Formula	Symmetry	Method	Remark	Bulk modulus [GPa]
Pb2GeBeTe4	Cmmm, no. 65	PET-OMat-S (machine-learned potential)	-	32
zirconium molybdenum silicide ZrMoSi	P-62m, no. 189	PET-OMat-S (machine-learned potential)	-	169
intermetallic Ag2CuAl6	Immm, no. 71	MACE-MPA-0 (machine-learned potential)	-	83
intermetallic MgPt4Ag	F-43m, no. 216	PET-OMat-S (machine-learned potential)	-	155
Cr6AlSi	P4/mmm	PBEsol	doubtful	179
cesium yttrium scandium selenide Cs2YScSe4	P-3m1, no. 164	SevenNet-l3i5 (machine-learned potential)	-	34
IrGe	F-43m	HSE12	-	143
Co4Ta2Si3Ge	Amm2, no. 38	PET-OMat-S (machine-learned potential)	-	198